DFT results

crystal; space group; method; result
hexagonal InNiDy; P6̄2m; r²SCAN; "electric field gradient V_zz at In -3.85 ×10²¹ V/m²; indium electric field gradient (EFG) asymmetry parameter 0.40; magnitude of C_Q(In) 71.8 MHz; highest ν_NQR(In) 11.8 MHz"
hexagonal Na₂Ta₂P₆O₂₁; P6₃/m; r²SCAN; "electric field gradient V_zz at Ta 5.40 ×10²¹ V/m²; tantalum electric field gradient (EFG) asymmetry parameter 0.00; magnitude of C_Q(Ta) 414 MHz; highest ν_NQR(Ta) 88.6 MHz; electric field gradient V_zz at P -5.80 ×10²¹ V/m²; phosphorus electric field gradient (EFG) asymmetry parameter 0.53"
monoclinic CoNSe; C2/m; r2SCAN+rVV10; "electric field gradient V_zz at Co -6.75 ×10²¹ V/m²; cobalt electric field gradient (EFG) asymmetry parameter 0.35; magnitude of C_Q(Co) 68.6 MHz; highest ν_NQR(Co) 14.5 MHz; electric field gradient V_zz at N -11.4 ×10²¹ V/m²; nitrogen electric field gradient (EFG) asymmetry parameter 0.00"
monoclinic Pt₃RhGe₄; Pm; r²SCAN; "electric field gradient V_zz at Rh 2.41 ×10²¹ V/m²; rhodium electric field gradient (EFG) asymmetry parameter 0.74"
monoclinic Zn₁₁CoHf; C2/m; r²SCAN; "electric field gradient V_zz at Hf -10.4 ×10²¹ V/m²; hafnium electric field gradient (EFG) asymmetry parameter 0.26; magnitude of C_Q(Hf) 844 MHz; highest ν_NQR(Hf) 180 MHz; electric field gradient V_zz at Co 3.52 ×10²¹ V/m²; cobalt electric field gradient (EFG) asymmetry parameter 0.35"
rhombohedral AcIn₂TlI₆; R3; r2SCAN+rVV10; "electric field gradient V_zz at Tl 5.75 ×10²¹ V/m²; thallium electric field gradient (EFG) asymmetry parameter 0.00; electric field gradient V_zz at Ac 1.33 ×10²¹ V/m²; actinium electric field gradient (EFG) asymmetry parameter 0.00"
monoclinic Mn₂TlKCl₆; C2/c; r2SCAN+U+rVV10; "electric field gradient V_zz at Mn -3.31 ×10²¹ V/m²; manganese electric field gradient (EFG) asymmetry parameter 0.90; magnitude of C_Q(Mn) 26.4 MHz; highest ν_NQR(Mn) 7.10 MHz"
Bi2HgNpO8; Cmmm; r²SCAN; "electric field gradient V_zz at Bi -19.1 ×10²¹ V/m²; bismuth electric field gradient (EFG) asymmetry parameter 0.39; magnitude of C_Q(Bi) 195 MHz; highest ν_NQR(Bi) 32.1 MHz"
TbCu4Al8; I4/mmm; r²SCAN; "electric field gradient V_zz at Cu -2.15 ×10²¹ V/m²; copper electric field gradient (EFG) asymmetry parameter 0.62; magnitude of C_Q(Cu) 11.4 MHz; highest ν_NQR(Cu) 6.08 MHz"
hexagonal AgZr₆As₂; P6̄2m; r²SCAN; "electric field gradient V_zz at Ag 6.30 ×10²¹ V/m²; silver electric field gradient (EFG) asymmetry parameter 0.00; electric field gradient V_zz at As 1.74 ×10²¹ V/m²; arsenic electric field gradient (EFG) asymmetry parameter 0.00; magnitude of C_Q(As) 13.1 MHz; highest ν_NQR(As) 6.54 MHz"
SrCa2PdO5; Immm; r²SCAN; "electric field gradient V_zz at Sr 6.10 ×10²¹ V/m²; strontium electric field gradient (EFG) asymmetry parameter 0.23; magnitude of C_Q(Sr) 45.0 MHz; highest ν_NQR(Sr) 7.47 MHz; electric field gradient V_zz at Ca -2.81 ×10²¹ V/m²; calcium electric field gradient (EFG) asymmetry parameter 0.45"
orthorhombic VSr₃O₆; Cmc2₁; r²SCAN; "electric field gradient V_zz at V -3.07 ×10²¹ V/m²; vanadium electric field gradient (EFG) asymmetry parameter 0.10; magnitude of C_Q(V) 3.86 MHz; highest ν_NQR(V) 0.827 MHz"
Ca2AgZn6; Fm-3m; r²SCAN; "electric field gradient V_zz at Ca 0.00 ×10²¹ V/m²; electric field gradient V_zz at Ag 0.00 ×10²¹ V/m²; electric field gradient V_zz at Zn -1.65 ×10²¹ V/m²; zinc electric field gradient (EFG) asymmetry parameter 0.00; magnitude of C_Q(Zn) 4.88 MHz; highest ν_NQR(Zn) 1.46 MHz"
tetragonal Sn₂CuPdBa; I4̄m2; r²SCAN; "electric field gradient V_zz at Sn 12.5 ×10²¹ V/m²; tin electric field gradient (EFG) asymmetry parameter 0.03"
Hf4CO; I41md; r²SCAN; "electric field gradient V_zz at C -0.51 ×10²¹ V/m²; carbon electric field gradient (EFG) asymmetry parameter 0.08; electric field gradient V_zz at O 0.56 ×10²¹ V/m²; oxygen electric field gradient (EFG) asymmetry parameter 0.10; magnitude of C_Q(O) 0.346 MHz; highest ν_NQR(O) 0.103 MHz"
triclinic GaInZnTe₃S; P1; r2SCAN+rVV10; "electric field gradient V_zz at Zn -1.52 ×10²¹ V/m²; zinc electric field gradient (EFG) asymmetry parameter 0.51; magnitude of C_Q(Zn) 4.48 MHz; highest ν_NQR(Zn) 1.29 MHz; electric field gradient V_zz at In -1.94 ×10²¹ V/m²; indium electric field gradient (EFG) asymmetry parameter 0.48"
Ti6O2N; P-31m; r²SCAN; "electric field gradient V_zz at Ti -3.09 ×10²¹ V/m²; titanium electric field gradient (EFG) asymmetry parameter 0.00; magnitude of C_Q(Ti) 18.5 MHz; highest ν_NQR(Ti) 3.96 MHz; electric field gradient V_zz at O -0.59 ×10²¹ V/m²; oxygen electric field gradient (EFG) asymmetry parameter 0.00"
Ag2TiSiO5; P4/nmm; r²SCAN; "electric field gradient V_zz at Si 0.96 ×10²¹ V/m²; silicon electric field gradient (EFG) asymmetry parameter 0.00"
MnPdRhO6; P-31c; r²SCAN; "electric field gradient V_zz at O -12.1 ×10²¹ V/m²; oxygen electric field gradient (EFG) asymmetry parameter 0.45; magnitude of C_Q(O) 7.50 MHz; highest ν_NQR(O) 2.17 MHz"
rhombohedral SnZr₂N; R3̄m; r²SCAN; "electric field gradient V_zz at N 0.22 ×10²¹ V/m²; nitrogen electric field gradient (EFG) asymmetry parameter 0.00; magnitude of C_Q(N) 0.111 MHz; highest ν_NQR(N) 0.083 MHz"
rhombohedral Pd₃MgCa₂; R3̄m; r²SCAN; "electric field gradient V_zz at Ca 0.00 ×10²¹ V/m²; electric field gradient V_zz at Mg -2.10 ×10²¹ V/m²; magnesium electric field gradient (EFG) asymmetry parameter 0.00; magnitude of C_Q(Mg) 10.1 MHz; highest ν_NQR(Mg) 3.03 MHz; electric field gradient V_zz at Pd 11.9 ×10²¹ V/m²"
monoclinic HoLa₂Na₃Se₆; C2/m; r2SCAN+rVV10; "electric field gradient V_zz at La 3.64 ×10²¹ V/m²; lanthanum electric field gradient (EFG) asymmetry parameter 0.10; magnitude of C_Q(La) 18.1 MHz; highest ν_NQR(La) 3.88 MHz"
rhombohedral VSc₃Na₄Te₈; R3̄m; r2SCAN+rVV10; "electric field gradient V_zz at Sc -0.52 ×10²¹ V/m²; scandium electric field gradient (EFG) asymmetry parameter 0.37; magnitude of C_Q(Sc) 2.77 MHz; highest ν_NQR(Sc) 0.584 MHz; electric field gradient V_zz at V -3.44 ×10²¹ V/m²; vanadium electric field gradient (EFG) asymmetry parameter 0.04"
Ba2LaPaS6; P21/c; r2SCAN+rVV10; "electric field gradient V_zz at Ba -5.24 ×10²¹ V/m²; barium electric field gradient (EFG) asymmetry parameter 0.26; magnitude of C_Q(Ba) 29.9 MHz; highest ν_NQR(Ba) 15.1 MHz; electric field gradient V_zz at La -1.79 ×10²¹ V/m²; lanthanum electric field gradient (EFG) asymmetry parameter 0.87"